Calculated properties

r²SCAN+rVV10 gives the band of the skeletal bend at Hf bonded to six O (mixed with the skeletal bend at Mo bonded to Cl and five O; Mo-O stretch of O bonded to two Hf and Mo; one mode per cell) at the reacting site after the step O-H* + MoO2Cl2 → O-MoO2Cl* + HCl on hydroxylated m-HfO$_2$(001) surface at a bridging OH coverage of 7.6 nm⁻² (cell area 1.1 nm²) (remark: not checked against measurements; the product may have lower forms; less sure, as it couples to atoms that were held) an infrared intensity (per cell, field normal to the surface) of 26 km/mol. DFT-r2SCAN predicts that a Ti atom (bonded to 5 N at 2.05 to 2.16 Å and 1 O at 2.18 Å; bonded to the added O; 2.4 Å into the electrode from the electrode's outer plane that the polarization points towards) at O on N's site (1.2 Å into the electrode from the electrode's outer plane that the polarization points towards) in a stack of TiN(111)/orthorhombic Hf$_{0.5}$Zr$_{0.5}$O$_2$/TiN(111) stack (remark: one small model of the interface; the stack's own moments are left out) has a Bader charge of Ti (ground state) of 1.84 e. DD-RSH-CAM gives molybdenum in an interstitial position ($\mathrm{Mo_{i}}$) in ordered Ga$_{0.5}$Al$_{0.5}$Sb [P$\bar{4}$m2] (atomically ordered alloy) (remark: a lower state may be missing; a charge may not be stable; this method missed its lab check) a highest stable charge of 2 e. r²SCAN+rVV10 gives the reaction Si-H + CH3OH → Si-OCH3 + H2 of one molecule with one Si-H bond in silicon (amorphous, hydrogenated, 10 at.% H, cell formula H$_{12}$Si$_{108}$) (at one 1.5 Å bond picked as typical, with the attacked Si bonded to H at 1.50, Si at 2.38, Si at 2.39 and Si at 2.41 Å, and the leaving H to 1 Si, before the molecule comes) (remark: a learned potential made the glass) a Bader charge of the attacked Si of 0.58 e and a Bader charge of the leaving H of -0.64 e. r²SCAN ΔSCF on r²SCAN+rVV10 geometries predicts that an N atom (in C6H18N3Zr; bonded to 2 C and Zr, and to Al of the surface; one of 2 alike) of reacted ZrCp(NMe2)3 (split into C6H18N3Zr (on Al and O) and C5H5 (on Al)) on bare α-Al$_2$O$_3$ (0001) substrate (surface coverage 0.73 nm⁻²) (remark: not checked against measurements; other products may be lower) has a core-level N 1s binding-energy shift (relative to N bonded to 2 C and Zr in gaseous ZrCp(NMe2)3, a mean over 3 such atoms) of 0.93 eV, an initial-state part of the N 1s shift (relative to N bonded to 2 C and Zr in gaseous ZrCp(NMe2)3, a mean over 3 such atoms) of 1.42 eV and a final-state (screening) part of the N 1s shift (relative to N bonded to 2 C and Zr in gaseous ZrCp(NMe2)3, a mean over 3 such atoms) of -0.49 eV. DFT-r2SCAN predicts that Ni at the Σ11 (113)[1$\bar{1}$0] STGB in bcc Mo (1 solute atom per 0.99 nm²) (remark: only its sign was checked against measurements) has a Rice-Wang change in the work of separation per solute atom (negative if embrittling) (solute at its most stable site on either fracture surface) of 0.06 eV and a change in the work of separation per area (solute at its most stable site on either fracture surface) of 0.01 J/m². DFT-r2SCAN gives Zn on W's site in amorphous W50Si20N30 (mean over sites) (remark: not checked against measurements; a learned potential made the glass; the glass settled further at some sites) a substitution energy (against bulk Zn and bulk W) of 1.04 eV. rev-vdW-DF2 gives HOAc on an otherwise adsorbate-free Ni(100) facet (non-dissociative adsorption, θ = 1.04 nm⁻²) a shortest bond from adsorbate C to surface Ni of 1.98 Å. optB88-vdW//rev-vdW-DF2 predicts that the reaction Ru(C6H6)(chd)* → Ru(cyclo[CCHCHCHCHCH])(chd)* + H* on Al-terminated RuAl(100) precovered with 16.1 H per nm² (1.61 nm² cell, chd: 1,3-cyclohexadiene) (remark: the same calculation in rev-vdW-DF2 missed its lab check on clean surfaces' barriers; the barrier may be too high, as the path starts above the reactants' lowest state; it binds differently on the clean surface) has an energy of the transition state less that on the clean surface, both relative to the gas of -0.38 eV. optB86b-vdW on r²SCAN geometries gives chromium impurity atoms dissolved in Os [P6$_3$/mmc] (remark: the same calculation in r2SCAN missed its lab check on differences between solutes) an equilibrium activation energy of diffusion by vacancies, from its most stable site of 6.25 eV. transition-state theory on PBEsol predicts that the Zn monomer at an A step (square microfacet) on Hf(0001) (remark: the same calculation in r2SCAN+rVV10 missed its lab check on barriers) has a rate per path of hopping along the step's foot (25 °C) of 330000 s⁻¹, a rate per path of hopping along the step's foot (100 °C) of 8.6e+06 s⁻¹, a rate per path of hopping along the step's foot (250 °C) of 3.5e+08 s⁻¹ and a rate per path of hopping along the step's foot (400 °C) of 2.7e+09 s⁻¹. DFT-r2SCAN gives an O atom (bonded to 1 In and 2 Ga; 3.67 Å from the defect) at interstitial H (charge -1; as a hydroxyl; nearest metals In at 2.6 Å, In at 2.7 Å, Ga at 2.7 Å, In at 2.8 Å and In at 3.0 Å) in amorphous multicomponent oxide with In, Ga and Zn cations in a mole ratio of 2:1:2 (remark: such values missed their lab check; a learned potential made the glass; it may ionize in a larger cell; metals trap two of the electrons, and in HSE06 such forms are almost never as stable as charge +1; includes a lasting rearrangement of the glass) a quadrupole coupling C_Q of ¹⁷O of 5.25 MHz and a field-gradient asymmetry η of 0.64. ωB97X-D3(BJ) predicts that the gas-phase protolysis Co(acac)2 + (CH3)3CNH2 → Co((CH3)3CNH)(acac) + Hacac (Hacac: acetylacetone (enol), acac: acetylacetonate) has a reaction entropy at 298 K and 1 bar of 28.6 J/(mol K) and a zero-point contribution to the reaction enthalpy of -3.7 kJ/mol. PBEsol on r²SCAN+rVV10 geometries predicts that a freestanding (001)-oriented monoclinic HfO$_2$ (P21/c) thin film with a thickness of 6 cation layers (Nd-doped on Hf sites in a 2×1 cell, 2 Nd and 1 O vacancy per 53 Å² cell, bare, dopants in the outermost cation layer) (remark: not checked against measurements; includes a lasting rearrangement of the host) has a solution energy (taking up hexagonal Nd2O3 and giving off monoclinic HfO2) of -0.605 eV per Nd and a change on doping in the vacuum-level step (face near the dopants minus far face) of -1.50 eV. DFT-r2SCAN gives an O atom (bonded to 4 Zn at 1.92 to 2.03 Å) (the lower in coupling of 2 such) in a-InZnO (In:Zn = 1:5) (sample 3, generated by quenching, no defect introduced) (remark: such values missed their lab check; a learned potential made the glass; the sign means little, as η is near 1) a quadrupole coupling C_Q of ¹⁷O of -1.64 MHz and a field-gradient asymmetry η of 0.99. r²SCAN+rVV10 predicts that a stack of α-In2Se3 (fourfold side up), α-In2Se3 (fourfold side down) and α-In2Se3 (fourfold side down) (bottom to top) in AcBbA CaAbC BcCaB stacking (site order: bottom to top, uppercase = anion) (remark: not checked against measurements) has a lattice constant (fixed at the lone layer's) of 4.028 Å and a magnitude of the electrostatic potential step across a lone α-In2Se3 layer on this lattice of 1.364 V. DD-PBE0 on HSE06 geometries gives the copper-carbon pair ($\mathrm{Cu_{i}}$–$\mathrm{C_{O}}$) in alpha-quartz SiO$_2$ (+2 charge state, S = 1/2, symmetry close to C1) (remark: may be spin-contaminated) a net spin on all the C atoms of 1.45 electrons, a net spin on all the Cu atoms of -0.60 electrons, a net spin on all the O atoms of 0.10 electrons and a net spin on all the Si atoms of 0.05 electrons. DFT-r2SCAN gives GaP (F-43m) with Se on 1.56% of the P sites (3.9×10²⁰ cm⁻³) (periodic array of neutral dopants, at the undoped r2SCAN lattice, site symmetry -43m) (remark: not checked against measurements) a mean nearest-neighbor distance of Se of 2.527 Å, a displacement of Se from the lattice site of 0.00 Å and a mean nearest-neighbor distance of the replaced atom in the undoped host of 2.361 Å. rev-vdW-DF2 predicts that the reaction Rh(CH2CHCHCH2)(Cp)* → Rh(CH2CHCCH2)(Cp)* + H* on Rh(111) precovered with 1.9 (Cp) per nm² (surface cell area 1.57 nm²) (remark: this method missed its lab check on clean surfaces' barriers; DFT didn't follow the whole path) has an energy of the transition state relative to the gas-phase reactant of -0.93 eV. B3LYP-D4/C-PCM with 12 explicit outer waters gives aqueous [Cd(C2H3N3)2(H2O)4]²⁺ (octahedral, singlet, ligand bound by 2 ring N, protonated at ring N ×2; ligand, in any protonation state: 1,2,4-triazole) a mean bond length from Cd to the ligand's ring N of 2.313 Å, a mean bond length from Cd to water of 2.378 Å, a number of hydrogen bonds donated to the outer waters of 9 and a number of hydrogen bonds accepted from the outer waters of 5. r²SCAN+rVV10 + harmonic transition-state theory on rescaled r²SCAN geometries and vibrations predicts that diffusion of interstitial sulfur in PtAl$_2$ [Fm$\bar{3}$m] (S on the Pt sublattice in equilibrium, displaced Pt ejected, ambient 1 bar H$_2$S plus 1 bar H$_2$, dilute-limit, compound formation neglected) (remark: not checked against measurements; the lowest interstitial has a host atom off its site, which may take a high barrier to reach; in the undisturbed crystal it would dissolve less, bind to vacancies much more strongly and perhaps move faster; beyond the dilute limit, so only a formal value) has a log10 of the permeability in atoms/(m s) (100 °C) of -8.9, a log10 of the permeability in atoms/(m s) (400 °C) of 4.0 and a log10 of the permeability in atoms/(m s) (800 °C) of 10.1. DFT-r2SCAN predicts that an extra Fe atom in organosilicate glass (SiCOH) with one methyl group to each Si (charge +1, mean over cells) (remark: not checked against measurements; the glass is a bond-switching model) has a barrier to migrate 10 Å from its lowest site of 0.97 eV. DFT-PBEsol predicts that randomly placed interstitial O atoms in Mo3Si [Pm-3n] (12.0 per 100 lattice sites) (remark: the interstitials may not be on their most stable site) has a density of 8.76 g/cm³ and a volume change from the perfect crystal with as many sites (uncertain by 0.5 points or more) of 7.6 %. RPBE//rev-vdW-DF2 gives the cleavage of Al(CH$_3$)$_2$Cl* into Al(CH$_3$)$_2$* and Cl* on the Al/Cu-terminated (101) surface of θ-phase CuAl$_2$ (remark: this method puts whole depositions too far uphill) a reaction energy (each species adsorbed separately) of 0.06 eV. r²SCAN+rVV10 predicts that the etch step (*Ge)2GeCl2 + HCl(g) → (*Ge)GeCl3 + *GeH (HCl breaking the Ge-Ge back bond; once the site has reacted with 1 HCl) on (2×1) Si$_{0.5}$Ge$_{0.5}$(100) with one chlorine atom chemisorbed on each atom of the surface dimers (germanium atom with starting bonds of 2.17 and 2.18 Å to chlorine and 2.45 and 2.46 Å to germanium, losing the 2.46 Å bond, 1.22 nm² simulation cell) (remark: includes the strain of a crowded layer; one random arrangement of the alloy) has a change in the cell's outward dipole (at the transition state, from the surface before the step) of 0.13 e Å, a Hirshfeld charge of the reacting Cl atom (at the transition state) of 0.04 e, a Hirshfeld charge of the reacting H atom (at the transition state) of 0.03 e and a change in the cell's outward dipole (with the products adsorbed, from the surface before the step) of -0.01 e Å. DFT-r2SCAN gives an O atom (bonded to 2 In and 1 Zn; 3.66 Å from the defect) at an O vacancy with one H 2.3 Å away (charge -1; as H on metal; the missing O was bonded to 3 In and 1 Ga; the metals nearest to the vacant site are In at 1.9 Å, In at 1.9 Å, Ga at 2.1 Å, In at 2.6 Å and Ga at 3.6 Å) in amorphous InGaZnO4 (remark: not checked against measurements; a learned potential made the glass; it may ionize in a larger cell; metals trap two of the electrons, and in HSE06 such forms are almost never as stable as charge +1; without the cell's charged background, about 0.2 eV higher per unit of positive charge; with the core hole its sign may differ) an initial-state O 1s binding-energy shift (relative to its element's mean in the defect-free film) of -0.19 eV and an initial-state O 1s binding-energy shift (relative to the same atom without the defect) of 0.22 eV. r²SCAN+rVV10 with HSE06 band edges gives sodium in an interstitial position ($\mathrm{Na_{i}}$) in galena (PbS) (remark: a lower state may be missing; this method missed its lab check) a highest stable charge of 1 e and a lowest stable charge of 0.00 e. r²SCAN molecular dynamics predicts that a recoiling Ga atom in GaSb [F-43m] (bonded to 4 Sb, 144-atom cell at 0 K, kicked about 3° off [100], 53° from pointing at a bonded neighbour, on a line that passes 2.0 Å from the Sb atom 4.7 Å ahead, one trajectory after a recoil of 13.1 eV) has a potential energy over the perfect crystal's (at 655.84 fs) of 8.53 eV, a potential energy over the perfect crystal's (at 978.34 fs) of 7.23 eV and a potential energy over the perfect crystal's (at 1465.84 fs) of 4.46 eV. RPBE on rescaled r²SCAN geometries predicts that decohesion between adjacent (101) planes in Ti$_2$N [P4$_2$/mnm] (anti-rutile-type structure, cut between atomic planes 1.05 Å apart, with Ti outermost on both sides) (remark: not checked against measurements) has a relaxed work of separation (both faces together, in the 1×1 cell) of 4.44 J/m², a rigid work of separation (both faces together, unrelaxed) of 4.85 J/m² and a peak traction (in rigid separation, estimated at r2SCAN's peak opening) of 33.2 GPa. DFT-r2SCAN predicts that an O atom (bonded to 2 In and 1 Zn; to 2 In and 2 Zn without the defect; 1.69 Å from the defect) at interstitial H (charge +1; as a hydroxyl; nearest metals Zn at 2.5 Å, In at 2.6 Å, In at 2.7 Å, In at 3.1 Å and Zn at 3.1 Å) in amorphous In-Zn oxide (In:Zn = 2:1) (remark: such values missed their lab check; a learned potential made the glass; includes a lasting rearrangement of the glass) has a quadrupole coupling C_Q of ¹⁷O of -3.14 MHz and a field-gradient asymmetry η of 0.46. rev-vdW-DF2 predicts that the reaction SiHBr3* → SiBr3* + H* on Si/Ti-terminated C54-TiSi2(131) (axes a < b < c) (remark: it probably has a faster way to split) has a Si-H distance in the transition state (breaking bond) of 1.59 Å, a magnitude of the transition state's imaginary frequency (rigid slab) of 187 cm-1, a net Bader charge on the adsorbate in the transition state of -0.34 e and a zero-point correction to the forward barrier of -0.07 eV. optB88-vdW//rev-vdW-DF2 predicts that *CH$_2$CH(CH$_2$)O + *O → *CH$_2$CH(CH)O + *OH on Ir(100) (remark: the same calculation in rev-vdW-DF2 missed its lab check) has an activation barrier from the separately adsorbed reactants of 1.03 eV.